r2SCAN+rVV10 on rev-vdW-DF2 geometries gives an ordered monolayer of the carboxylic acid C13H23F3O2 (R-COOH → RCOO* + ½ H2, R = 12,12,12-trifluorododecyl) on bare Cu(111) (remark: not checked against measurements; a small difference, which magnifies errors) an energy change per molecule added on taking the packing density from 3.04 to 3.64 per nm² (negative if energy is released) of -1.9 eV and an energy change per molecule added on taking the packing density from 3.64 to 4.55 per nm² (negative if energy is released) of -2.1 eV.
ωB97M-V//r2SCAN+rVV10 gives an inhibitor layer of butylamine (bound by BuNH2 + OH* → C4H10N* + H2O) on amorphous Al2O3 with 7.2 OH per nm² (1.11 nm² cell) (remark: r2SCAN+rVV10 missed its lab check on layers' densities and losses; one patch of a glass that a learned potential made; some protons have moved; the full layer is unfavourable at 200 °C and 100 Pa; the slab has a lower form) a differential reaction energy per molecule between coverages of 2.7 and 3.6 nm⁻² of 0.21 eV and a differential reaction energy per molecule between coverages of 3.6 and 4.5 nm⁻² of 0.46 eV.